Relaxed structures from a DFT study of an O vacancy near the interface of amorphous ZrO2 on amorphous SiO2

They can include metastable forms and reference structures, such as a clean host or a free molecule. Learned potentials proposed many of the starting structures, and made any amorphous part.

A periodic cell (O149Si35Zr40, charge -2), relaxed in r2SCAN:
224
Lattice="11 0 0 0 11 0 0 0 24.5741" pbc="T T T"
O 7.006 3.645 0.06
Si 7.99 2.347 0.199
Zr 8.06 7.308 0.151
Zr 3.416 10.9 0.249
O 1.288 3.215 0.498
O 0.747 8.813 0.538
Zr 4.266 7.699 0.8
O 7.049 1.226 0.946
O 1.651 0.405 1.133
O 9.312 2.763 1.065
Zr 10.629 4.604 1.158
O 6.194 7.965 1.183
O 8.742 5.752 1.417
O 8.986 8.681 1.433
Zr 10.85 10.478 1.384
Zr 7.263 10.055 1.512
O 4.007 0.949 1.904
O 3.443 9.332 1.863
O 9.032 0.111 2.09
Zr 2.278 2.198 2.131
O 0.598 5.95 2.238
O 3.45 6.726 2.406
O 4.21 3.405 2.536
Zr 5.696 1.976 2.773
O 0.202 1.526 2.925
O 7.395 3.062 2.967
O 0.237 9.244 3.032
O 5.827 10.811 2.973
Zr 9.252 1.931 3.165
Zr 7.949 5.03 3.21
Zr 1.636 7.619 3.242
O 9.833 4.121 3.257
O 7.486 9.111 3.339
O 1.639 3.613 3.41
Zr 9.388 8.425 3.5
O 5.995 5.552 3.632
Zr 3.705 10.457 3.564
Zr 4.023 5.13 3.7
O 2.554 1.048 3.957
Zr 0.433 5.109 4.328
O 8.15 0.647 4.423
O 8.376 6.698 4.394
O 10.925 7.207 4.473
O 2.785 8.804 4.528
O 5.412 1.737 4.717
O 2.302 6.048 4.669
Zr 6.696 10.143 4.911
Zr 1.097 2.091 5.012
O 9.942 2.33 5.26
O 4.696 10.234 5.297
O 3.892 3.903 5.361
O 9.18 9.191 5.433
O 7.604 4.407 5.486
O 6.19 8.232 5.559
O 0.282 0.206 5.664
O 4.556 6.322 5.664
Zr 6.599 6.259 5.701
O 1.297 3.88 5.924
O 10.16 5.299 6.092
Zr 9.205 0.392 6.155
Zr 4.164 8.4 6.214
Zr 9.843 7.328 6.271
Zr 4.464 2.244 6.423
Zr 9.036 3.675 6.642
Zr 2.736 5.211 6.619
O 2.429 1.62 6.696
O 7.287 10.694 6.807
O 8.054 6.738 7.164
O 0.477 8.132 7.223
Zr 0.92 10.176 7.205
O 8.401 1.862 7.299
O 2.838 9.721 7.404
O 3.192 7.049 7.582
O 4.877 0.595 7.653
O 5.943 2.911 7.718
O 9.908 10.412 7.86
O 3.443 3.708 8.032
O 5.107 8.788 8.016
O 1.237 5.545 8.126
O 0.044 3.021 8.204
Zr 6.783 0.992 8.34
O 5.798 5.777 8.284
Zr 1.879 2.278 8.584
O 8.814 4.248 8.623
O 1.076 0.39 8.819
Zr 1.659 7.444 8.89
Zr 7.788 6.047 9.089
Zr 3.973 10.399 9.065
Zr 5.103 4.023 9.372
Zr 10.849 4.658 9.369
O 9.797 6.535 9.4
Zr 4.89 7.403 9.437
O 3.402 1.377 9.678
O 8.44 1.091 9.794
O 3.165 8.548 9.783
O 0.418 8.936 9.812
O 6.048 10.482 9.751
Zr 10.19 10.772 9.844
O 6.935 7.645 9.934
O 3.747 5.832 10.088
O 5.99 2.233 10.218
O 6.89 4.641 10.353
O 1.418 3.593 10.478
O 1.067 6.277 10.62
Zr 8.009 2.916 10.687
O 9.078 9.295 10.833
O 9.852 3.775 11.066
Zr 10.41 7.646 11.072
Zr 7.054 9.399 11.113
O 10.895 0.964 11.227
O 4.026 3.699 11.224
O 5.098 8.351 11.461
O 3.857 10.622 11.461
Zr 4.234 1.711 11.575
Zr 2.6 5.117 11.615
O 8.902 6.619 12.036
Zr 0.262 2.667 12.064
Si 4.159 9.325 12.364
O 7.332 10.88 12.376
O 2.387 1.929 12.553
O 7.947 2.419 12.586
O 0.392 7.672 12.785
O 5.494 1.624 13.105
Si 7.054 1.218 13.221
O 7.234 8.206 13.152
O 2.889 8.709 13.166
O 0.978 4.374 13.257
O 3.456 5.936 13.255
Si 8.345 7.03 13.463
O 5.168 9.751 13.606
Si 1.833 1.442 14.017
O 0.299 1.899 13.956
O 1.964 10.869 14.193
O 7.652 5.831 14.298
Si 0.038 7.537 14.337
Si 6.151 8.688 14.307
O 9.428 7.742 14.451
Si 2.26 9.347 14.526
O 9.619 4.183 14.591
Si 4.317 6.068 14.6
O 5.358 7.33 14.627
Si 0.224 4.56 14.708
O 7.501 0.953 14.761
O 5.051 4.629 14.832
O 0.405 6.135 15.029
O 2.76 2.154 15.119
O 0.908 8.672 15.081
Si 8.34 4.819 15.364
O 7.046 9.404 15.453
O 3.33 9.262 15.737
Si 7.671 10.859 15.91
O 7.205 3.814 15.966
O 3.528 6.323 16.02
O 0.672 3.835 16.091
Si 5.589 3.892 16.173
O 4.955 2.423 16.438
O 9.21 10.854 16.447
Si 3.411 1.974 16.576
O 8.917 5.66 16.622
O 3.2 0.48 17.117
O 0.332 1.351 17.072
O 6.813 0.286 17.209
Si 3.389 9.899 17.211
Si 0.909 2.869 17.356
Si 4.311 6.202 17.441
O 5.04 4.742 17.461
O 2.514 2.862 17.598
O 5.574 7.199 17.626
Si 10.024 0.571 17.659
O 4.832 9.674 17.832
Si 8.967 5.701 18.225
O 2.385 9.126 18.21
Si 6.195 10.32 18.325
O 9.16 1.707 18.457
O 3.264 6.591 18.61
O 0.194 3.344 18.737
O 10.334 6.399 18.708
O 7.127 9.036 18.658
O 8.745 4.229 18.831
O 10.379 10.475 18.796
O 7.79 6.551 18.853
Si 6.558 7.532 18.865
Si 9.69 3.014 19.268
Si 2.641 7.94 19.295
O 5.956 0.173 19.654
O 1.251 7.579 19.948
Si 10.726 7.144 20.09
O 5.879 7.3 20.309
Si 9.883 10.1 20.304
O 9.86 8.487 20.386
O 3.608 8.478 20.492
O 8.396 10.658 20.616
Si 6.988 0.399 20.866
O 9.607 2.837 20.881
O 7.167 1.984 20.999
O 10.555 6.106 21.318
Si 4.67 7.581 21.341
O 10.884 10.797 21.364
Si 8.288 2.792 21.837
O 3.907 6.222 21.771
O 7.697 4.255 22.167
O 6.259 10.823 22.176
O 5.326 8.387 22.606
O 1.098 1.645 22.807
O 1.024 7.577 22.834
Si 0.45 0.098 22.871
O 2.536 4.068 22.87
O 5.122 4.224 22.913
Si 10.72 6.573 22.877
Si 3.782 5.141 23.004
O 8.498 2.012 23.247
O 9.418 7.389 23.318
Si 6.146 9.647 23.251
Si 6.629 4.593 23.36
Si 2.02 2.717 23.65
Si 1.419 8.927 23.652
O 6.752 6.123 23.756
O 10.862 5.324 23.892
O 3.049 8.964 23.914
O 7.547 9.296 23.953
O 10.362 0.041 24.053
O 3.292 1.827 24.133
O 3.753 6.041 24.337
O 5.34 10.207 24.555

A periodic cell (O149Si35Zr40, charge -1, net moment 1 μB), relaxed in r2SCAN:
224
Lattice="11 0 0 0 11 0 0 0 24.5741" pbc="T T T"
O 7.029 3.705 0.104
Zr 8.046 7.355 0.12
Si 7.991 2.389 0.224
Zr 3.247 10.81 0.237
O 1.179 3.3 0.541
O 0.779 8.736 0.502
Zr 4.278 7.696 0.804
O 7.022 1.268 0.95
O 9.295 2.815 1.121
Zr 10.614 4.619 1.186
O 6.205 8.001 1.208
Zr 10.798 10.364 1.267
O 1.603 0.323 1.355
O 9.021 8.736 1.398
O 8.694 5.879 1.526
Zr 7.249 10.085 1.495
O 3.991 0.908 1.932
O 3.304 9.243 1.939
O 9.036 0.157 2.018
Zr 2.276 2.191 2.071
O 0.614 5.96 2.3
O 3.457 6.704 2.428
O 4.212 3.402 2.528
Zr 5.676 1.965 2.74
O 0.216 1.628 3.022
O 7.394 3.045 3.023
O 0.206 9.158 2.993
O 5.831 10.784 2.964
Zr 9.264 1.919 3.151
Zr 7.873 5.027 3.216
Zr 1.692 7.718 3.187
O 9.823 4.177 3.274
O 7.519 9.104 3.316
O 1.669 3.641 3.423
Zr 9.357 8.296 3.421
Zr 3.701 10.484 3.535
Zr 3.939 5.091 3.685
O 5.949 5.507 3.706
O 2.592 1.09 3.998
O 8.179 0.605 4.409
Zr 0.378 5.09 4.373
O 8.351 6.663 4.397
O 10.93 7.177 4.482
O 2.21 6.052 4.634
O 2.715 8.805 4.562
O 5.403 1.704 4.694
Zr 6.695 10.096 4.89
Zr 1.128 2.057 5.017
O 9.973 2.361 5.261
O 9.231 9.125 5.346
O 4.69 10.197 5.267
O 3.873 3.886 5.389
O 7.608 4.413 5.539
O 6.161 8.175 5.536
O 0.282 0.197 5.653
O 4.464 6.304 5.666
Zr 6.524 6.205 5.77
O 1.249 3.931 5.875
Zr 9.206 0.384 6.134
O 10.17 5.348 6.112
Zr 4.135 8.39 6.218
Zr 9.818 7.36 6.298
Zr 4.453 2.185 6.395
O 2.407 1.62 6.703
Zr 9.064 3.656 6.654
Zr 2.77 5.177 6.665
O 7.303 10.657 6.773
O 8.048 6.79 7.159
O 0.481 8.091 7.22
Zr 0.909 10.139 7.187
O 8.388 1.848 7.267
O 2.827 9.7 7.424
O 4.878 0.547 7.638
O 3.189 7.023 7.593
O 5.917 2.869 7.688
O 9.885 10.339 7.815
O 3.419 3.687 8.026
O 5.106 8.748 8.003
O 0.045 3.027 8.146
O 1.25 5.523 8.121
O 5.822 5.751 8.185
Zr 6.776 0.962 8.324
Zr 1.854 2.238 8.625
O 8.813 4.226 8.62
O 1.012 0.382 8.777
Zr 1.658 7.422 8.903
Zr 7.797 6.035 9.064
Zr 3.998 10.355 9.079
Zr 5.112 3.984 9.353
Zr 10.847 4.631 9.366
O 9.801 6.508 9.388
Zr 4.891 7.361 9.433
O 3.392 1.316 9.663
O 6.064 10.444 9.739
O 8.445 1.082 9.756
O 3.177 8.506 9.787
O 0.419 8.917 9.783
Zr 10.158 10.742 9.813
O 6.932 7.596 9.938
O 3.774 5.776 10.052
O 5.995 2.2 10.181
O 6.874 4.625 10.316
O 1.411 3.538 10.438
O 1.073 6.252 10.63
Zr 8.005 2.897 10.673
O 9.063 9.254 10.796
O 9.856 3.736 11.044
Zr 10.418 7.64 11.081
Zr 7.05 9.358 11.135
O 10.899 0.925 11.181
O 4.025 3.645 11.184
O 5.107 8.309 11.457
O 3.869 10.574 11.453
Zr 4.23 1.664 11.573
Zr 2.607 5.063 11.603
Zr 0.253 2.611 12.062
O 8.968 6.608 12.107
O 7.374 10.874 12.335
Si 4.184 9.289 12.376
O 2.39 1.889 12.531
O 7.949 2.405 12.568
O 0.401 7.83 12.77
O 5.508 1.589 13.075
Si 7.071 1.191 13.206
O 1.017 4.336 13.188
O 3.489 5.912 13.185
O 7.271 8.197 13.174
O 2.951 8.674 13.225
Si 8.404 7.052 13.528
O 5.226 9.743 13.576
O 0.314 1.844 13.934
Si 1.859 1.419 14.016
O 2.037 10.853 14.21
Si 0.085 7.598 14.325
Si 6.172 8.673 14.324
O 7.719 5.879 14.401
O 9.639 4.155 14.466
O 9.48 7.811 14.488
Si 0.237 4.563 14.629
Si 4.321 6.052 14.553
O 5.358 7.318 14.604
Si 2.346 9.34 14.586
O 7.507 0.918 14.742
O 5.069 4.623 14.788
O 0.428 6.14 14.894
O 2.772 2.186 15.09
O 0.996 8.653 15.132
Si 8.407 4.758 15.356
O 7.048 9.39 15.481
O 3.426 9.291 15.793
O 7.216 3.806 15.945
O 3.464 6.299 15.928
Si 7.656 10.861 15.933
O 0.684 3.858 16.013
Si 5.598 3.923 16.157
O 4.926 2.475 16.466
O 9.178 10.897 16.508
Si 3.378 2.012 16.575
O 9.147 5.422 16.628
O 3.1 0.517 17.088
O 0.281 1.429 17.076
O 6.754 0.308 17.19
Si 0.873 2.942 17.326
Si 3.364 9.948 17.272
O 5.073 4.849 17.402
Si 4.205 6.233 17.378
O 2.478 2.921 17.574
O 5.317 7.389 17.606
Si 9.993 0.647 17.704
O 4.742 9.868 18.043
Si 8.93 5.714 18.195
O 2.342 9.094 18.189
O 7.598 6.542 18.384
Si 6.191 10.4 18.384
O 9.137 1.802 18.491
O 3.109 6.511 18.535
O 0.143 3.48 18.676
O 10.18 6.564 18.736
Si 6.454 7.564 18.748
O 7.069 9.063 18.656
O 10.379 10.568 18.843
O 8.702 4.341 19.004
Si 9.683 3.106 19.305
Si 2.59 7.889 19.26
O 6.103 0.274 19.707
O 1.222 7.559 19.984
Si 10.671 7.212 20.127
O 5.919 7.213 20.236
O 3.631 8.395 20.407
Si 9.993 10.204 20.388
O 9.9 8.589 20.483
O 8.518 10.768 20.769
Si 7.09 0.487 20.948
O 9.691 2.888 20.92
O 7.239 2.077 21.067
O 10.452 6.125 21.31
Si 4.721 7.561 21.276
O 0.104 10.859 21.352
O 3.973 6.232 21.808
Si 8.385 2.855 21.89
O 7.794 4.317 22.232
O 6.3 10.932 22.238
O 5.383 8.451 22.483
O 1.134 1.773 22.785
Si 0.726 0.103 22.869
O 2.568 4.123 22.948
O 5.175 4.216 22.908
Si 10.666 6.489 22.885
Si 3.845 5.152 23.032
O 1.107 7.25 22.961
Si 6.104 9.703 23.237
O 8.557 2.058 23.303
Si 6.667 4.621 23.37
O 9.466 7.446 23.355
Si 1.431 8.745 23.574
Si 1.978 2.799 23.71
O 6.758 6.161 23.751
O 10.615 5.211 23.888
O 3.063 8.812 23.926
O 10.54 0.042 23.993
O 7.501 9.344 23.977
O 3.869 6.008 24.395
O 3.145 1.942 24.458
O 5.237 10.185 24.538

A periodic cell (O149Si35Zr40, charge +2), relaxed in r2SCAN:
224
Lattice="11 0 0 0 11 0 0 0 24.5741" pbc="T T T"
Si 8.191 2.252 0.097
Zr 8.365 7.338 0.177
Zr 3.277 10.754 0.159
O 7.243 1.021 0.503
O 1.217 3.447 0.629
O 9.408 2.735 1.046
Zr 4.63 7.614 1.024
O 1.03 8.306 1.128
Zr 10.536 4.655 1.29
O 6.58 7.841 1.276
O 9.171 8.847 1.39
O 1.819 0.086 1.524
Zr 7.371 10.085 1.466
O 3.588 9.239 1.736
Zr 10.86 10.517 1.66
O 4.066 0.954 1.776
O 8.798 6.085 1.812
O 8.984 0.204 2.11
Zr 2.264 2.125 2.109
O 0.716 5.774 2.327
O 3.543 6.706 2.478
O 4.094 3.382 2.568
O 0.163 1.332 2.845
Zr 5.618 1.988 2.841
O 7.388 3.004 2.857
O 5.901 10.845 2.872
Zr 1.579 7.651 3.135
Zr 9.242 1.931 3.221
O 9.809 4.116 3.229
O 0.105 9.243 3.223
O 7.539 9.13 3.313
Zr 7.851 5.006 3.411
Zr 9.298 8.212 3.445
Zr 3.692 10.425 3.42
O 1.498 3.405 3.497
O 5.947 5.49 3.688
Zr 3.96 5.107 3.758
O 2.637 1.062 3.952
O 8.162 0.644 4.446
Zr 0.406 4.966 4.44
O 10.89 7.061 4.388
O 2.734 8.779 4.361
O 8.302 6.674 4.539
O 2.194 5.978 4.635
O 5.427 1.722 4.737
Zr 6.682 10.105 4.893
Zr 1.207 1.964 5.122
O 4.671 10.172 5.149
O 10.057 2.344 5.212
O 3.88 3.86 5.397
O 9.23 9.073 5.358
O 7.645 4.385 5.505
O 6.151 8.163 5.533
O 0.313 0.136 5.718
O 4.47 6.286 5.669
O 1.292 3.874 5.935
Zr 6.532 6.223 5.919
Zr 9.231 0.3 6.144
O 10.177 5.296 6.117
Zr 4.114 8.391 6.201
Zr 9.812 7.314 6.309
Zr 4.478 2.204 6.484
O 2.446 1.602 6.733
Zr 9.104 3.594 6.719
Zr 2.786 5.151 6.712
O 7.301 10.62 6.757
O 8.431 1.786 7.248
O 8.071 6.807 7.224
O 0.492 8.018 7.193
Zr 0.882 10.062 7.285
O 2.834 9.72 7.367
O 3.147 7.032 7.544
O 4.913 0.521 7.609
O 5.974 2.856 7.715
O 9.842 10.296 7.841
O 3.462 3.649 8.025
O 5.1 8.713 7.958
O 0.005 3.012 8.11
O 1.274 5.463 8.149
O 5.864 5.75 8.151
Zr 6.801 0.934 8.341
O 8.792 4.217 8.61
Zr 1.834 2.225 8.671
O 0.974 0.393 8.801
Zr 1.664 7.37 8.926
Zr 7.817 6.038 9.136
Zr 4.013 10.345 9.066
Zr 5.13 3.979 9.381
Zr 10.828 4.599 9.379
O 9.819 6.478 9.392
Zr 4.897 7.363 9.441
O 3.393 1.288 9.631
O 3.181 8.505 9.748
O 0.42 8.9 9.707
O 6.066 10.423 9.722
O 8.442 1.088 9.769
Zr 10.124 10.755 9.845
O 6.928 7.603 9.945
O 3.777 5.769 10.003
O 5.992 2.181 10.193
O 6.873 4.624 10.347
O 1.389 3.495 10.408
O 1.076 6.238 10.645
Zr 7.975 2.877 10.745
O 9.058 9.253 10.802
O 9.837 3.707 11.04
O 4.017 3.625 11.142
Zr 10.424 7.655 11.079
O 10.885 0.898 11.22
Zr 7.044 9.358 11.171
O 5.097 8.301 11.443
O 3.871 10.561 11.431
Zr 4.224 1.643 11.576
Zr 2.599 5.038 11.596
Zr 0.242 2.591 12.087
O 8.978 6.63 12.108
O 7.366 10.901 12.329
Si 4.178 9.281 12.37
O 2.384 1.915 12.505
O 7.923 2.413 12.634
O 0.394 7.936 12.74
O 5.479 1.581 13.085
O 1.024 4.36 13.123
O 3.53 5.888 13.112
Si 7.04 1.183 13.248
O 7.271 8.217 13.177
O 2.952 8.66 13.218
Si 8.418 7.086 13.535
O 5.232 9.74 13.557
Si 1.896 1.443 14.011
O 0.342 1.851 13.95
O 2.11 10.88 14.169
Si 0.087 7.672 14.296
Si 6.157 8.665 14.33
O 9.66 4.193 14.435
O 7.752 5.927 14.436
Si 4.335 6.027 14.498
O 9.487 7.872 14.476
Si 0.256 4.621 14.567
O 5.349 7.305 14.571
Si 2.358 9.361 14.568
O 7.453 0.889 14.783
O 5.106 4.616 14.756
O 0.449 6.197 14.805
O 2.819 2.234 15.056
O 0.989 8.717 15.119
Si 8.457 4.799 15.368
O 7.01 9.365 15.516
O 3.408 6.264 15.825
O 3.421 9.297 15.787
O 0.751 3.906 15.921
O 7.253 3.879 15.991
Si 7.623 10.829 15.972
Si 5.621 3.959 16.154
O 4.948 2.51 16.485
O 9.165 10.863 16.52
Si 3.393 2.053 16.555
O 9.289 5.434 16.619
O 3.05 0.556 17.034
O 0.264 1.486 17.027
Si 0.88 3 17.238
Si 3.299 9.989 17.243
O 6.758 0.278 17.258
Si 4.122 6.25 17.284
O 5.052 4.909 17.365
O 2.472 2.957 17.549
O 5.181 7.466 17.495
Si 9.935 0.764 17.629
O 7.572 6.701 18.01
Si 8.913 5.87 18.122
O 4.648 9.929 18.058
O 9.006 2 18.186
O 2.26 9.133 18.157
O 2.989 6.513 18.415
Si 6.086 10.435 18.438
O 0.08 3.601 18.531
Si 6.367 7.55 18.588
O 10.044 6.765 18.846
O 6.896 9.072 18.797
O 8.649 4.529 18.994
O 10.284 10.883 18.962
Si 9.593 3.233 19.055
Si 2.555 7.895 19.172
O 5.93 0.381 19.728
O 5.887 6.905 20.003
O 1.234 7.591 20.022
Si 10.662 7.414 20.174
O 3.699 8.322 20.257
Si 9.818 10.43 20.441
O 9.591 2.791 20.638
O 10.014 8.837 20.576
O 8.267 10.745 20.741
Si 6.856 0.454 21.018
Si 4.751 7.385 21.05
O 7.085 2.015 21.355
O 10.423 6.401 21.457
O 10.613 0.257 21.611
Si 8.399 2.847 21.694
O 3.923 6.14 21.665
O 7.922 4.317 22.077
O 5.537 8.2 22.219
O 6.121 10.784 22.285
O 0.668 2.353 22.853
O 5.315 4.369 22.94
Si 10.603 1.124 22.963
Si 3.945 5.252 23.015
Si 10.836 6.595 22.986
O 9.042 2.02 23.091
O 2.69 4.192 23.088
Si 6.104 9.407 23.114
Si 6.862 4.634 23.278
O 1.413 6.856 23.353
O 10.426 8.117 23.589
O 7.165 6.129 23.747
O 2.047 9.515 23.664
Si 1.885 2.96 23.76
O 7.524 9.156 23.879
O 10.075 5.622 24.046
Si 1.081 8.306 24.105
O 2.838 1.736 24.226
O 10.629 0.261 24.288
O 4.07 6.264 24.277
O 7.25 3.536 24.417
O 5.041 9.607 24.352

A periodic cell (O149Si35Zr40, charge +2), relaxed in r2SCAN:
224
Lattice="11 0 0 0 11 0 0 0 24.5741" pbc="T T T"
Si 8.127 2.136 0.2
Zr 7.887 7.189 0.284
O 1.33 3.418 0.612
O 0.778 8.927 0.654
O 7.198 0.933 0.75
Zr 4.315 7.649 0.934
O 1.669 0.54 1.037
O 9.417 2.653 1.016
Zr 10.621 4.732 1.174
O 6.197 7.951 1.409
O 8.988 8.544 1.462
O 8.714 5.711 1.559
Zr 7.386 9.971 1.577
O 4.048 0.891 1.716
Zr 0.033 10.531 1.708
O 3.191 9.1 1.933
O 9.14 0.083 2.065
Zr 2.342 2.21 2.14
O 0.642 5.917 2.338
O 4.201 3.333 2.543
O 3.491 6.571 2.453
Zr 5.684 1.893 2.767
O 7.439 2.922 2.872
O 5.841 10.726 2.911
O 0.254 1.327 2.981
O 0.283 9.175 3.14
Zr 9.308 1.879 3.222
O 9.881 4.058 3.24
Zr 7.918 4.913 3.335
Zr 1.77 7.623 3.262
O 7.604 9.109 3.434
O 1.602 3.477 3.49
Zr 9.398 8.226 3.51
Zr 3.756 10.371 3.459
O 6.011 5.43 3.726
Zr 4.029 5.043 3.774
O 2.64 0.979 3.893
O 8.215 0.593 4.421
Zr 0.399 4.997 4.433
O 8.409 6.616 4.394
O 10.992 7.109 4.515
O 2.244 5.962 4.641
O 2.808 8.723 4.555
O 5.445 1.676 4.678
Zr 6.694 10.086 4.961
Zr 1.222 1.954 5.098
O 10.079 2.3 5.237
O 4.694 10.166 5.228
O 3.878 3.804 5.385
O 9.335 9.065 5.411
O 7.708 4.356 5.499
O 6.192 8.131 5.555
O 0.359 0.121 5.718
O 4.516 6.229 5.677
O 1.294 3.865 5.912
Zr 6.581 6.169 5.856
O 10.215 5.291 6.135
Zr 9.274 0.289 6.16
Zr 4.175 8.353 6.263
Zr 9.908 7.307 6.378
Zr 4.516 2.156 6.455
O 2.471 1.579 6.709
Zr 9.144 3.579 6.725
Zr 2.804 5.13 6.711
O 7.352 10.606 6.785
O 8.102 6.772 7.172
O 8.455 1.778 7.253
O 0.566 8.029 7.251
Zr 0.947 10.076 7.299
O 2.887 9.707 7.422
O 4.957 0.516 7.628
O 3.203 7.002 7.57
O 5.993 2.858 7.677
O 9.902 10.305 7.856
O 3.484 3.635 8.012
O 5.154 8.717 8.017
O 0.036 3.013 8.111
O 1.307 5.46 8.145
O 5.89 5.745 8.154
Zr 6.835 0.954 8.37
O 8.816 4.207 8.623
Zr 1.867 2.233 8.664
O 1.017 0.403 8.815
Zr 1.72 7.364 8.962
Zr 7.837 6.043 9.101
Zr 4.062 10.336 9.097
O 9.85 6.497 9.345
Zr 5.16 3.976 9.358
Zr 10.856 4.605 9.378
Zr 4.936 7.348 9.476
O 3.428 1.297 9.623
O 0.467 8.899 9.748
O 6.115 10.44 9.75
O 8.489 1.107 9.778
O 3.224 8.493 9.781
Zr 10.168 10.762 9.862
O 3.774 5.773 10.008
O 6.973 7.601 9.954
O 6.034 2.195 10.155
O 6.889 4.642 10.337
O 1.41 3.49 10.412
O 1.082 6.216 10.649
Zr 8.004 2.906 10.733
O 9.093 9.265 10.81
O 9.862 3.738 11.048
O 4.045 3.633 11.132
Zr 10.438 7.648 11.075
O 10.922 0.91 11.234
Zr 7.084 9.363 11.188
O 3.882 10.562 11.42
O 5.134 8.308 11.456
Zr 4.198 1.655 11.571
Zr 2.619 5.031 11.607
Zr 0.244 2.61 12.102
O 8.969 6.646 12.092
O 7.397 10.911 12.344
Si 4.196 9.288 12.367
O 2.388 1.934 12.524
O 7.934 2.433 12.619
O 0.406 7.893 12.742
O 5.481 1.603 13.038
O 3.542 5.909 13.111
Si 7.039 1.21 13.225
O 1.049 4.354 13.156
O 7.29 8.239 13.199
O 2.961 8.676 13.21
Si 8.421 7.083 13.531
O 5.24 9.761 13.553
Si 1.889 1.458 14.029
O 0.334 1.857 13.961
O 2.114 10.896 14.168
Si 0.1 7.653 14.303
Si 6.164 8.693 14.338
O 9.667 4.187 14.411
O 7.745 5.909 14.405
Si 4.344 6.049 14.501
O 9.498 7.846 14.479
Si 0.261 4.613 14.596
O 5.362 7.327 14.569
Si 2.361 9.373 14.56
O 7.371 0.955 14.78
O 5.1 4.63 14.754
O 0.467 6.189 14.834
O 2.79 2.264 15.079
O 0.994 8.722 15.104
Si 8.447 4.777 15.338
O 6.992 9.421 15.525
O 3.426 6.292 15.831
O 3.423 9.319 15.779
O 0.707 3.911 15.978
O 7.243 3.86 15.962
Si 7.575 10.902 15.964
Si 5.615 3.969 16.15
O 4.919 2.536 16.5
O 9.125 10.992 16.453
Si 3.364 2.082 16.579
O 9.273 5.405 16.587
O 3.031 0.577 17.039
O 0.224 1.517 17.1
Si 3.299 10.011 17.235
O 6.743 0.347 17.275
Si 0.848 3.026 17.31
Si 4.152 6.282 17.286
O 5.078 4.937 17.361
O 5.22 7.493 17.482
Si 9.858 0.821 17.635
O 2.447 2.973 17.587
O 7.634 6.779 17.98
O 4.657 9.952 18.032
Si 8.949 5.903 18.08
O 2.275 9.156 18.156
O 8.977 2.049 18.289
O 3.026 6.546 18.421
Si 6.079 10.474 18.439
O 0.064 3.612 18.626
Si 6.413 7.597 18.568
O 10.15 6.771 18.706
O 6.92 9.127 18.772
O 10.093 10.806 18.881
O 8.644 4.605 19.008
Si 9.559 3.297 19.148
Si 2.576 7.925 19.179
O 5.893 0.381 19.755
O 5.943 6.955 19.986
O 1.247 7.643 20.008
Si 10.679 7.373 20.103
O 3.732 8.342 20.26
Si 9.683 10.351 20.363
O 9.926 8.772 20.477
O 9.478 2.92 20.758
O 8.169 10.667 20.85
Si 4.788 7.388 21.03
Si 6.771 0.428 21.078
O 10.427 6.284 21.294
O 10.549 0.291 21.412
O 7.017 1.991 21.41
O 3.977 6.103 21.579
Si 8.285 2.862 21.814
O 5.553 8.164 22.25
O 5.97 10.802 22.343
O 7.735 4.268 22.36
Si 10.52 1.01 22.838
Si 10.333 6.764 22.84
O 0.273 8.114 22.838
O 2.403 4.314 22.888
Si 3.755 5.25 22.934
O 0.598 2.194 22.978
O 5.02 4.204 23.013
O 8.966 1.865 23.143
O 8.834 7.22 23.166
Si 5.928 9.421 23.183
O 2.063 10.1 23.214
Si 6.538 4.434 23.494
Si 1.863 3.003 23.666
Si 0.716 9.375 23.702
O 3.097 1.968 23.858
O 10.609 10.746 23.899
O 10.716 5.639 23.973
O 7.262 9.251 24.089
O 3.694 6.318 24.155
O 6.557 5.827 24.253
O 4.702 9.548 24.278
Zr 3.276 0.083 24.47
O 6.996 3.244 24.506
